Simulation summary

According to PW91, orthorhombic MnW₃Co₂Ni₂ intermetallic in #42 (remark: doubtful: it includes the strain energy of another functional's geometry) has an energy of mixing from Mn2CoNi and W2CoNi in the Pmmm structure of -14.59 meV/atom.

At the GGA-PBEsol level, a neutral nickel-on-manganese antisite defect (Ni_Mn) in tetragonal MnCo₄Ni₃ intermetallic in #115 (32-atom cell, from the pure elements) shows a defect formation energy of 0.0 eV.